{"formula": "gaseous ZnCl(OAc)", "case": "name: (acetato)chlorozinc", "xc": "ωB97M-V//ωB97X-D3(BJ)", "change in the cation's energy on relaxing from the neutral's geometry (the cation is rearranged) [eV]": -0.65}
{"formula": "gaseous TaCl3(OMe)", "case": "name: trichloro(methoxo)tantalum", "xc": "ωB97M-V//ωB97X-D3(BJ)", "change in the cation's energy on relaxing from the neutral's geometry [eV]": -0.86}
{"formula": "gaseous CoS", "case": "name: cobalt monosulfide", "xc": "ωB97M-V//ωB97X-D3(BJ)", "change in the cation's energy on relaxing from the neutral's geometry [eV]": -0.02}
{"formula": "gaseous InMe(AsH3)", "case": "name: (arsine)(methyl)indium", "xc": "ωB97M-V//ωB97X-D3(BJ)", "change in the cation's energy on relaxing from the neutral's geometry [eV]": -0.32}